First-principles data

GB diffusion of Ni in fcc Al, Σ9 (221)[1-10] symmetric tilt boundary was studied in RPBE (remark: the same calculation in r2SCAN missed its lab check), where its Em of the Ni–vacancy complex on Al sites, ∥ [1-10] equals 0.53 eV, its Em of the Ni–vacancy complex on Al sites, ∥ [11-4] equals 0.64 eV, its diffusion barrier of the Ni interstitial or interstitialcy along [1-10] equals 0.60 eV and its diffusion barrier of the Ni interstitial or interstitialcy along [11-4] equals 1.19 eV.